First-principles data

NaMnInBr4 (space group P21/m) by r2SCAN+U+rVV10 shifted to the HSE06 gap -> zero-frequency electronic refractive index 1.96, ion-clamped dielectric constant 3.85, refractive index at a wavelength of 589 nm 2.04, long-wavelength birefringence 0.096, Δn at 589 nm 0.113, ν_d 17
U3LiK3S8 (space group No. 166) by r2SCAN+rVV10 shifted to the HSE06 gap -> zero-frequency electronic refractive index 2.29, ion-clamped dielectric constant 5.26, refractive index at a wavelength of 589 nm 2.69, long-wavelength birefringence 0.425, Δn at 589 nm 0.884, E_onset (direct absorption, α = 1/μm) 2.38 eV
Tm2Ba3O5Cl2 (space group No. 139) by r2SCAN shifted to the HSE06 gap -> zero-frequency electronic refractive index 1.87, ion-clamped dielectric constant 3.50, refractive index at a wavelength of 589 nm 1.90, long-wavelength birefringence 0.010, Δn at 589 nm 0.010, ν_d 44
Li3CeY2Te6 (space group C2/m) by r2SCAN+rVV10 shifted to the HSE06 gap -> zero-frequency electronic refractive index 2.52, ion-clamped dielectric constant 6.33, refractive index at a wavelength of 589 nm 2.68, long-wavelength birefringence 0.083, Δn at 589 nm 0.116, E_onset (direct absorption, α = 1/μm) 3.33 eV